Relaxed structures from a DFT study of a vacancy of O next to a vacancy of Y in Y2O3 (Ia-3); on the Y site with 6 O at 2.28 Å

They can include metastable forms, forms that only their symmetry keeps from distorting, and reference structures, such as a clean host or a free molecule. Many lattices were held, and may come from another functional. Learned potentials proposed many of the starting structures, and made any amorphous part.

A supercell with the defect (95 O and 63 Y atoms, charge -3), relaxed in r2SCAN:
158
Lattice="0 -10.6089 -10.6089 -10.6089 10.6089 0 10.6089 0 -10.6089" pbc="T T T"
O 6.774 -6.687 -20.194
O 9.336 -8.877 -19.679
O 1.542 -1.277 -19.485
Y 7.612 -5.336 -18.579
Y -2.279 0.038 -18.613
Y 5.305 -2.646 -18.231
Y -0.012 2.649 -18.229
O 9.225 -6.33 -17.384
O 3.916 -4.268 -17.424
O 1.396 1.065 -17.381
O 6.342 -6.817 -17.303
O 1.029 -3.838 -17.294
O -1.003 -1.479 -17.23
O 6.786 -3.945 -16.965
O 3.832 -1.386 -16.936
O -1.461 1.389 -16.861
Y 7.953 -7.616 -15.902
Y 5.293 -5.325 -15.923
Y 2.643 -3.001 -15.941
Y -2.629 -2.281 -15.919
Y 0.015 0.01 -15.914
Y 5.303 -0.001 -15.911
Y 2.659 2.323 -15.91
O 3.792 -6.7 -14.877
O 9.095 -3.951 -14.889
O -1.483 -3.913 -14.866
O 1.514 -1.384 -14.855
O -3.83 1.382 -14.86
O 6.329 -1.513 -14.557
O 3.92 -9.618 -14.491
O 4.253 -3.828 -14.55
O -4.246 -1.489 -14.532
O 1.063 1.503 -14.516
O -1.045 3.809 -14.528
O 6.656 -6.358 -14.419
O 1.38 -4.264 -14.422
O -1.365 -1.034 -14.391
O 3.923 1.045 -14.412
Y 5.24 -7.995 -13.589
Y 0.008 -2.649 -13.605
Y 2.995 -5.312 -13.256
Y -2.998 0.004 -13.258
Y 2.312 0.002 -13.259
Y 7.621 0.016 -13.258
Y -2.324 5.304 -13.266
Y -2.288 -5.295 -13.247
Y -0.008 -7.979 -12.942
Y 5.304 -2.656 -12.93
Y -5.297 -2.642 -12.901
Y -0.001 2.653 -12.919
O 1.396 -6.34 -12.067
O -3.908 -4.258 -12.093
O 6.665 -4.267 -12.121
O 3.911 -1.06 -12.112
O -6.617 -1.036 -12.115
O -1.372 1.04 -12.098
O 1.383 4.248 -12.12
O 4.297 -6.739 -11.979
O -1.026 -3.79 -11.977
O 1.04 -1.488 -11.982
O -4.238 1.516 -11.993
O 6.264 1.464 -11.998
O 4.256 3.821 -11.991
O -1.055 6.782 -12.006
O 3.805 -3.917 -11.655
O 6.781 -1.391 -11.673
O -1.502 3.913 -11.669
O -1.483 -6.62 -11.635
O -3.79 -1.364 -11.644
O 1.489 1.375 -11.647
Y 2.701 -7.612 -10.623
Y 0.012 -5.324 -10.596
Y 5.318 -5.286 -10.604
Y -2.651 -2.994 -10.605
Y -8.003 -2.278 -10.576
Y 2.651 -2.311 -10.61
Y -5.346 0.044 -10.626
Y -0.001 0.001 -10.608
Y 5.309 -0.012 -10.618
Y -2.653 2.313 -10.609
Y 8.002 2.289 -10.644
Y 2.65 2.998 -10.614
Y -0.006 5.309 -10.624
Y -2.637 7.63 -10.595
O 1.501 -3.918 -9.556
O -1.489 -1.377 -9.569
O 3.784 1.368 -9.578
O -3.803 3.928 -9.559
O 1.485 6.622 -9.602
O -6.785 1.429 -9.504
O -1.707 9.08 -9.344
O 1.086 -6.792 -9.224
O -4.252 -3.821 -9.228
O 4.249 -1.51 -9.231
O -6.259 -1.446 -9.23
O -1.042 1.487 -9.234
O 1.034 3.783 -9.238
O -4.264 6.791 -9.223
O -1.377 -4.258 -9.106
O 1.373 -1.042 -9.117
O 6.624 1.009 -9.131
O -3.92 1.065 -9.112
O -6.651 4.285 -9.104
O 3.915 4.255 -9.123
O -1.383 6.258 -9.147
Y -0.001 -2.656 -8.299
Y 5.307 2.634 -8.329
Y -5.295 2.661 -8.277
Y -0.033 8.001 -8.321
Y 2.323 -5.307 -7.954
Y -7.623 -0.013 -7.955
Y -2.32 -0.002 -7.963
Y 2.996 -0.005 -7.959
Y -2.987 5.308 -7.96
Y 2.284 5.306 -7.975
Y -0.006 2.648 -7.611
Y -5.271 7.972 -7.615
O -3.925 -1.045 -6.8
O 1.366 1.034 -6.812
O -1.38 4.255 -6.788
O -6.661 6.35 -6.795
O -3.911 9.577 -6.785
O 1.047 -3.814 -6.694
O -1.068 -1.504 -6.702
O 4.252 1.489 -6.704
O -4.248 3.824 -6.66
O -6.322 1.518 -6.644
O 3.827 -1.386 -6.364
O -1.516 1.381 -6.364
O 1.485 3.912 -6.35
O -9.093 3.951 -6.33
O -3.791 6.693 -6.339
Y 0 -5.305 -5.304
Y -2.66 -2.324 -5.305
Y -0.021 -0.012 -5.298
Y 5.319 -0.002 -5.323
Y 2.633 2.276 -5.297
Y -2.645 2.997 -5.283
Y -5.29 5.319 -5.292
Y 0.003 5.311 -5.313
Y -7.955 7.614 -5.312
O 1.445 -1.397 -4.382
O -3.829 1.385 -4.278
O -6.787 3.945 -4.254
O 1.012 1.462 -3.942
O -1.026 3.837 -3.93
O -6.336 6.808 -3.921
O -1.401 -1.065 -3.83
O -3.913 4.269 -3.795
O -9.222 6.331 -3.832
Y 0.02 -2.643 -2.992
Y -5.306 2.651 -2.993
Y 2.359 -0.076 -2.648
Y -7.61 5.336 -2.637
O -1.519 1.269 -1.722
O -9.328 8.917 -1.552
O -6.77 6.686 -1.026
Y -5.305 5.306 0.001
